{"formula": "tungsten vanadium carbide (WV2C2)", "sg": "R-3m, no. 166", "xc": "RPA@r2SCAN", "energy of formation [eV/atom]": -0.3}
{"formula": "GaSiIO6", "sg": "P312, no. 149", "xc": "r2SCAN+rVV10", "energy of formation [eV/atom]": -1.4}
{"formula": "Rb2ZnCl4", "sg": "I4/mmm", "xc": "BEEF-vdW", "energy of formation [eV/atom]": -1.7}
{"formula": "CsNaIn2Si2", "sg": "P4mm", "xc": "HSE", "energy of formation [eV/atom]": 0.1}
{"formula": "Ga4N3As", "sg": "Pmm2, no. 25", "xc": "r²SCAN", "energy of formation [eV/atom]": -0.4}
{"formula": "YSc3Ag4", "sg": "P4/mmm", "xc": "HSE", "remark": "doubtful: it includes the strain energy of another functional's geometry", "energy of formation [eV/atom]": -0.3}
{"formula": "La-Ta-Nb-Ir compound LaTaNbIr2", "sg": "I-4m2, no. 119", "xc": "HSE", "energy of formation [eV/atom]": -0.7}
{"formula": "Pt-Ag compound Pt7Ag", "sg": "Fm-3m, no. 225", "xc": "GGA-PBEsol", "energy of formation [eV/atom]": 0.0}
{"formula": "In4GaP2Sb3", "sg": "R3m, no. 160", "xc": "SevenNet-l3i5+D3(BJ) (machine-learned potential)", "energy of formation [eV/atom]": -0.1}
{"formula": "Sc-Pt-Cu compound ScPt2Cu", "sg": "I4/mmm, no. 139", "xc": "PET-MAD-S 1.6 (machine-learned potential)", "energy of formation [eV/atom]": -0.9}
{"formula": "Nb-Ni-Cd compound NbNiCd", "sg": "F-43m, no. 216", "xc": "HSE", "remark": "doubtful: it includes the strain energy of another functional's geometry", "energy of formation [eV/atom]": 0.3}
{"formula": "niobium vanadium tungsten silicide (NbVWSi6)", "sg": "Fmm2, no. 42", "xc": "GGA-PBEsol", "energy of formation [eV/atom]": -0.5}
{"formula": "CsSrBiBr6", "sg": "P312", "xc": "r²SCAN", "energy of formation [eV/atom]": -1.8}
{"formula": "magnesium mercury telluride (MgHg3Te4)", "sg": "P-43m, no. 215", "xc": "r²SCAN", "energy of formation [eV/atom]": -0.4}
{"formula": "NiV", "sg": "Pm-3m", "xc": "vdW-DF2", "energy of formation [eV/atom]": 0.0}
{"formula": "Y3AgZn3Si2", "sg": "P-62m", "xc": "r2SCAN+rVV10", "remark": "doubtful: it includes the strain energy of another functional's geometry", "energy of formation [eV/atom]": -0.6}